- trigonal zirconium(IV) selenide (ZrSe2) in P-3m1: HSE06+D3, of the electrons alone, at long wavelengths birefringence Δn 0.759, optical index n 3.300